Mg7CoGe6O21 (R-3), middle impurity pair / SevenNet-0 (machine-learned potential) / pair interaction energy (negative = attractive) 0.678 eV
In4SnTe5 (I4/mmm) / HSE12s / theoretical E_gap 0.00 eV
intermetallic FeCo4Pt6Cu (Pmm2) / HSE06 (remark: doubtful: the cell isn't fully relaxed) / formation energy per atom -0.48 eV/atom
LaIr2Zn2B (lanthanum iridium zinc boride) (P4/mmm), neutral vacancy on the La sublattice, 24 atoms/cell / r²SCAN / average nearest-neighbor outward relaxation at the defect site -0.046 Å / max. displacement of host atoms 0.170 Å